Task: estimate the MACE-MPA-0 (machine-learned potential) result for Mn4CoNi15 (space group P4/mmm).
Answer: incompressibility 194 GPa